Calculated properties

Formula & Space group & Case & Method & Remark & Result \\
\hline
OH-covered monoclinic HfO$_2$($\bar{1}$11) (2.3 terminal OH nm⁻², 2.3 bridging OH nm⁻²) & - & band of the W-F stretch of F bonded to Hf and W (mixed with the Hf-F stretch of F bonded to Hf and W; skeletal bend at W bonded to five F and two O; one mode per cell) at the reacting site after the step O-H* + WF6 → O-WF5* + HF, 1.3 nm² cell & r2SCAN+rVV10 & such values missed their lab check in r2SCAN+rVV10; other bonds also changed, which the equation doesn't show; the product may have lower forms & harmonic wavenumber 403 cm-1; harmonic wavenumber with D in place of H 402 cm-1 \\
amorphous multicomponent oxide with In, Ga and Zn cations in a mole ratio of 4:1:1 & - & O atom (bonded to 3 In and 1 Ga; 3.75 Å from the defect) at an O vacancy with one H 3.6 Å away (charge -1; as H on metal; the missing O was bonded to 2 In, 1 Ga and 1 Zn; the metals nearest to the vacant site are Zn at 1.8 Å, In at 1.8 Å, Zn at 2.5 Å, In at 2.7 Å and In at 3.5 Å) & LAK on r2SCAN geometries & such values missed their lab check; a learned potential made the glass; it may ionize in a larger cell; metals trap two of the electrons, and in HSE06 such forms are almost never as stable as charge +1 & quadrupole coupling C_Q of ¹⁷O -3.11 MHz \\
metathesis reaction SiHCl$_3$ + BBr$_3$ → SiHBrCl$_2$ + BBr$_2$Cl in the gas phase & - & - & ωB97X-D3(BJ) & - & Si-Br distance (new bond in the first product) 2.19 Å; Si-Br Mayer bond order (new bond in the first product) 1.21; Hirshfeld charge on the Si in the first product 0.33 e; B-Cl distance (new bond in the second product) 1.73 Å; B-Cl Mayer bond order (new bond in the second product) 1.36; Hirshfeld charge on the B in the second product 0.11 e \\
WO$_3$ & P2$_1$/c, monoclinic & interstitial N atom & HSE & this charge state isn't settled & distance from the N atom to its nearest neighbour, O (charge +5) 1.22 Å \\
α-cristobalite SiO2(101) with 4.9 single silanols per nm² & - & band of the O-H stretch of weakly hydrogen-bonded OH bonded to Si (the higher in wavenumber of 2 such; one mode per cell) at the reacting site before the step O-H* + Ir(MeCp)(chd) → O-Ir(chd)* + MeCpH (chd = 1,3-cyclohexadiene), 1.6 nm² cell & GGA-PBEsol & such values missed their lab check in r2SCAN+rVV10 & harmonic wavenumber 3589 cm-1 \\
V_O defect in the interface region of SiO$_2$ on Ge(001) & - & 0.4 Å into the Ge from interface 2, at a site bonded to 2 Ge & TASK & one site in one model; the same calculation in HSE06 missed its lab check & effective correlation energy U (charge -1) -1.35 eV \\
zinc-blende GaP & F-43m & Cd on Ga's site next to Cd on Ga's site, in its lowest form at each charge & DD-r2SCAN & not checked against measurements & lowest principal value of the elastic dipole (positive if it expands the crystal) (charge -1, Fermi level at the valence band top) 4.4 eV; middle principal value of the elastic dipole (positive if it expands the crystal) (charge -1, Fermi level at the valence band top) 12.6 eV; highest principal value of the elastic dipole (positive if it expands the crystal) (charge -1, Fermi level at the valence band top) 13.2 eV \\
gaseous Nb(tBu)Cl3 & - & name: (tert-butyl)trichloroniobium & ωB97M-V//ωB97X-D3(BJ) & not checked against measurements & adiabatic ionization energy 7.19 eV \\
cubic Y$_2$O$_3$ & - & defect pair of Al incorporated on the Y sublattice and F incorporated on the O sublattice, charge 0, C1 symmetry, local vibrational mode: the highest of 2, mainly a stretch of O-Al & r²SCAN & may lie within the host's longitudinal optical band & share of the mode's kinetic energy (on an O 1.82 Å from the defect's Al) 0.35; share of the mode's kinetic energy (on the defect's Al) 0.18; share of the mode's kinetic energy (on a nearby O, the higher in share of 2 such) 0.15; share of the mode's kinetic energy (on a nearby O, the lower in share of 2 such) 0.03 \\
thermal ALD of WSi2 on Si-terminated tetragonal WSi2(112) from W(C6H6)2, then Si2H6 & - & doses: 10 Pa for 2 s then 100 Pa for 10 s, with 5 s purges & a mean-field microkinetic model on RPBE//rev-vdW-DF2 (worse than guessing on published processes) & this model missed its lab check; the model has no sink for the precursor's carbon, so any that stays limits growth; saturation is unsure, as dense layers rebuild the surface; no growth of WSi2; that may be false, as this functional puts deposition too far uphill & net Si growth per cycle (300 °C) 0.00 atoms/nm² \\
InP & F$\bar{4}$3m, cubic & substitutional Cu on the In site at the In core of the undissociated 60° dislocation, Burgers vector 1/2⟨110⟩, line along ⟨110⟩, glide plane (111), core structure: glide set, with a 5/7 ring and a single period, one defect per 16.7 Å of line & dielectric-dependent r2SCAN hybrid on r2SCAN geometries & the same calculation in r2SCAN missed its lab check in Si & binding energy to the dislocation (positive if they attract, Fermi level at mid-gap, charge 0 at the core and -2 in the bulk) 1.34 eV \\
(2×2) phase of fcc-site O on Ir(111) at 1/4 ML coverage & - & C atom (bonded to H, 2 C and Ir, and to Ir of the surface) of intact adsorbed (1,5-cyclooctadiene)(ethylcyclopentadienyl)iridium, coverage 0.98 per nm² & r2SCAN+rVV10 & - & bond length C-H 1.19 Å; bond length C-C 1.48 Å; bond length C-Ir 2.24 Å; bond length C-Ir (to the surface) 2.13 Å; height above the adsorbate-free surface's top heavy atom 1.0 Å \\
the reaction Mo(CH2CHCH2)3(CH2CHCH)* → Mo(CH2CHCH2)3* + CH2CHCH* on Mo(110) precovered with 9.1 O per nm² & - & 1.75 nm² cell & r2SCAN+rVV10//rev-vdW-DF2 & the same calculation in rev-vdW-DF2 missed its lab check on clean surfaces' barriers & activation barrier from the adsorbed reactant 0.50 eV; reverse activation barrier from the separately adsorbed products 1.43 eV \\
H interstitial defect in amorphous InGaZnO$_4$ & - & - & HSE06 (relaxed in HSE06) + transition-state theory with r2SCAN prefactors & a learned potential made the glass; the activation energy is too high, to judge by measurements & standard deviation over samples of the activation energy of the defect's diffusivity (charge +1, 100 to 400 °C) 0.17 eV \\
CaF2 & Fm-3m & La on Ca's site next to a vacancy of F, in its lowest form at each charge & r²SCAN & not checked against measurements & transition level above valence band (0/-1) 7.67 eV; pressure coefficient of the transition level's height above the valence band (0/-1) 31 meV/GPa; pressure coefficient of the transition level's depth below the conduction band (0/-1) 36 meV/GPa \\
O interstitial defect near the Al$_2$O$_3$–GaN(0001) interface & - & 0.0 Å into the GaN from interface 2, the N face, (000-1), of GaN against Al2O3, bonded to 3 Ga at charge +2, bonded to 3 Al at charge -2, Fermi level at the VBM of GaN, against O2 molecules & r²SCAN & one site in one model; not checked against measurements & formation energy (charge 0) 0.69 eV \\